Calculated properties

We ran DFT (LDA) on the (112̄0) surface of AlZnPS [R3m] (9.6 Å thick layer) and found that its ionization potential is 6.00 eV. When Ba2HoTaO6 [I4/m] is calculated with CHGNet 0.3.0 (machine-learned potential) (remark: doubtful), the volume per atom is 15.4 Å^3/atom. We ran DFT (r2SCAN) on Al₂In₂SrBaTe₈ [P422] and found that its me* is 0.25 m_0. We ran hybrid DFT (HSE06) on neutral Zr on the Mg site (Zr(Mg)) (next to 5 Au, 4 Mg and 4 Zr) in Au₂ZrMg₃ [Pmc2₁] (24-atom cell, chemical potentials of the pure elements) (remark: doubtful: it includes the strain energy of another functional's geometry) and found that its defect formation energy is 0.51 eV.